DFT results

ωB97M-V//ωB97X-D3(BJ) gives gaseous BiBr3 (name: bismuth tribromide) a Bi 6p share of the extra electron's orbital in the relaxed anion of 75 %, a Br 4p share of the extra electron's orbital in the relaxed anion of 23 % and a root-mean-square radius of the extra electron's orbital in the relaxed anion of 2.1 Å. ωB97M-V//ωB97X-D3(BJ) gives gaseous BiF3 (name: bismuth trifluoride) a Bi 6p share of the extra electron's orbital in the relaxed anion of 85 %, a F 2p share of the extra electron's orbital in the relaxed anion of 14 % and a root-mean-square radius of the extra electron's orbital in the relaxed anion of 1.8 Å.